compound & symmetry & system & functional & remark & result \\
\hline
beryllium sulfide (BeS) & P$\bar{3}$m1, trigonal & - & HSE06+D3 & - & calculated smallest valence-to-conduction band gap at the same k-point 5.854 eV \\
Ba$_{2}$SrCu$_{6}$Ga$_{3}$ & C2/m, monoclinic & - & DFT-LDA & doubtful: it includes the strain energy of another functional's geometry & mixing enthalpy with respect to R$\bar{3}$m BaCu$_{2}$Ga and R$\bar{3}$m SrCu$_{2}$Ga 3.056 meV/atom \\
SrBa2PbTeSe3 & Pm & - & r2SCAN+rVV10 & - & calculated smallest valence-to-conduction band gap at the same k-point 2.432 eV \\
Te$_{4}$As$_{3}$PI$_{4}$ & P3m1, trigonal & +1.6% uniaxial strain along [1-100] & HSE06+D3(BJ) & - & calculated energy gap 1.3 eV \\